Ti4S2Se5Te in P3m1; DFT-LDA; average DOS within approximately ±0.4 eV of the Fermi level 0.414 states/eV per atom
cubic InPdF3 in #221; DFT (PBEsol); volume 15.3 A^3/atom
Ge2N2O in Cmc21; DFT (PBEsol); low-frequency dielectric constant 7.6
Hf2V2C3N in Pmmm; DFT (r2SCAN); average DOS within approximately ±0.2 eV of the Fermi level 0.376 states/eV per atom
tetragonal ordered Cs1.5K0.5S in #115; SCAN+rVV10; E_f -1.25 eV/atom
L12 Pd3Ag; rev-vdW-DF2; average DOS within approximately ±0.2 eV of the Fermi level 1.064 states/eV per atom
Mg2Nb2Se7 in C2/m; SevenNet-0 (machine-learned potential) (remark: without LO-TO splitting); highest phonon wavenumber at q = 0 (without LO–TO splitting) 316 1/cm
trigonal Ta5W4 in #164; AM05; average DOS within approximately ±0.2 eV of the Fermi level 0.795 states/eV per atom